{"compound": "SiSe2", "space_group": "P3121", "method": "PET-OMat-S+D3(BJ) (machine-learned potential)", "lowest Γ-point phonon frequency excluding acoustic modes (imaginary reported as negative) [cm⁻¹]": 43.10}
{"compound": "ordered Ba₀.₅Sr₀.₅Sb₂O₆", "space_group": "P2/m", "method": "MACE-MPA-0 (machine-learned potential)", "lowest Γ-point phonon frequency excluding acoustic modes (imaginary reported as negative) [cm⁻¹]": 63.64}
{"compound": "S3 Sb2", "space_group": "R-3m", "system": "(0001) plane strained biaxially by -0.75%", "method": "DFT-LDA", "lowest Γ-point phonon frequency excluding acoustic modes (imaginary reported as negative) [cm⁻¹]": 63.95}
{"compound": "Al1 In3 N6 Sc2", "space_group": "P2/m", "method": "SevenNet-l3i5 (machine-learned potential)", "lowest Γ-point phonon frequency excluding acoustic modes (imaginary reported as negative) [cm⁻¹]": 97.12}